Calculated properties

## Rh2SiSb in No. 26
DFT (r2SCAN) results
states at the Fermi level: 0.15 per eV per atom

## Sr3Ag4Au4 in No. 71
DFT (r2SCAN) results
reflectance (450 nm): 48 %
reflectance (550 nm): 55 %
reflectance (633 nm): 58 %
reflectance (650 nm): 59 %